First-principles data

trigonal GeSeO in P3₁ was studied in DD-r²SCANH, where its calculated bandgap energy equals 2.94 eV.

Within HSE03, cubic NiPt₃Si₈ in Pm3̄m is found to have a calculated bandgap energy of 0.00 eV.

In the lab, unstrained Mn2B (phase not stated) shows a band gap of 0 eV (a metal, no gap). tetragonal Mn₂B in I4/mcm (-3% [100] uniaxial strain) was studied in LDA, where its calculated bandgap energy equals 0.00 eV.

Within LAK, cubic CrRu₃ in Pm3̄m (+0.8% [001] uniaxial strain) is found to have a calculated bandgap energy of 0.00 eV.

orthorhombic Mg₃RuPd₂InPb₂ in Amm2 (cell parameters taken from Mg₃RuPd₂InGe₂) was studied in HISS, where its calculated bandgap energy equals 0.00 eV.

Within HSE06+D3(BJ), LiGaSTe in P3m1 is found to have a calculated bandgap energy of 0.00 eV.

Within SCAN, antifluorite Rb₂O (at p = 2 GPa) is found to have a calculated bandgap energy of 1.99 eV.

monoclinic La₄CoAg₂ in C2/m (at p = 8 GPa) was studied in vdW-DF3-opt2, where its calculated bandgap energy equals 0.00 eV.

tetragonal SrCuMnGe₂ in I4̄m2 (+3% axial strain along [001] at fixed cross-section) was studied in HSE06, where its calculated bandgap energy equals 0.00 eV.

monoclinic C₈H₁₈N₂Te₄ in C2/m (at p = 0.5 GPa) was studied in TASK, where its calculated bandgap energy equals 1.06 eV.

Mg7SnO8 in R-3m was studied in HSE06, where its calculated bandgap energy equals 0.66 eV.

Within r²SCAN0, monoclinic Ag₄Cd₂SnGeS₈ in Pm is found to have a calculated bandgap energy of 2.50 eV.

YbAu2 in P6/mmm was studied in HSE06 (remark: 4f levels left out), where its calculated bandgap energy equals 0.00 eV.

Within LAK, PbSiN2 in I-42d (on the lattice of CaSiN2) is found to have a calculated bandgap energy of 0.94 eV.

Within r²SCAN+rVV10, CoAg3 in Pm-3m is found to have a calculated bandgap energy of 0.00 eV.

Within r²SCAN+rVV10, monoclinic C₈H₂Cl₄O₄ in C2/m (at p = 1.5 GPa) is found to have a calculated bandgap energy of 3.63 eV.